DFT results

Ca2Mo2Si2C (C2/m) by DFT (r2SCAN) -> unscreened plasma energy of the conduction electrons 2.32 eV, unscreened plasma energy (minimum over polarisation directions) 1.96 eV, lowest plasmon excitation energy 17.00 eV, solar absorptance αs (opaque) 51 %, light transmittance τv of a 10 nm layer 24 %, hyperbolic bandwidth 0.00 eV
RhPd6Au (P4/mmm) by DFT (r2SCAN) -> unscreened plasma energy of the conduction electrons 5.09 eV, unscreened plasma energy (minimum over polarisation directions) 4.47 eV, localised surface plasmon Q factor (−ε1/ε2) for 633 nm light 0.80, solar absorptance αs (opaque) 26 %, light transmittance τv of a 10 nm layer 21 %, hyperbolic bandwidth 0.00 eV
ScMgInGa (Pmmm) by DFT (r2SCAN) -> unscreened plasma energy of the conduction electrons 5.23 eV, unscreened plasma energy (minimum over polarisation directions) 5.14 eV, lowest plasmon excitation energy 13.18 eV, localised surface plasmon Q factor (−ε1/ε2) for 633 nm light 0.14, solar absorptance αs (opaque) 39 %, light transmittance τv of a 10 nm layer 15 %
NbIrZn (P-62m) by DFT (r2SCAN) -> unscreened plasma energy of the conduction electrons 3.75 eV, unscreened plasma energy (minimum over polarisation directions) 3.26 eV, lowest plasmon excitation energy 14.40 eV, solar absorptance αs (opaque) 44 %, light transmittance τv of a 10 nm layer 14 %, hyperbolic bandwidth 0.00 eV
La2ZrIrP2O2 (P-4m2) by DFT (r2SCAN) -> unscreened plasma energy of the conduction electrons 2.61 eV, unscreened plasma energy (minimum over polarisation directions) 0.37 eV, lowest plasmon excitation energy 1.45 eV, energy width of the transparent range above the plasmon 0.00 eV, solar absorptance αs (opaque) 67 %, light transmittance τv of a 10 nm layer 63 %
Pd8Cu (I4/mmm) by DFT (r2SCAN) -> unscreened plasma energy of the conduction electrons 6.08 eV, unscreened plasma energy (minimum over polarisation directions) 6.01 eV, lowest plasmon excitation energy 7.82 eV, localised surface plasmon Q factor (−ε1/ε2) for 633 nm light 0.86, solar absorptance αs (opaque) 25 %, light transmittance τv of a 10 nm layer 22 %
LaPdGaAl2 (Imm2) by DFT (r2SCAN) -> unscreened plasma energy of the conduction electrons 4.65 eV, unscreened plasma energy (minimum over polarisation directions) 4.33 eV, lowest plasmon excitation energy 13.13 eV, localised surface plasmon Q factor (−ε1/ε2) for 633 nm light 0.39, solar absorptance αs (opaque) 39 %, light transmittance τv of a 10 nm layer 28 %
Ti4ZnAl5 (P4/m) by DFT (r2SCAN) -> unscreened plasma energy of the conduction electrons 2.93 eV, lowest plasmon excitation energy 16.41 eV, localised surface plasmon Q factor (−ε1/ε2) for 633 nm light 0.03, solar absorptance αs (opaque) 43 %, light transmittance τv of a 10 nm layer 25 %, hyperbolic bandwidth 0.00 eV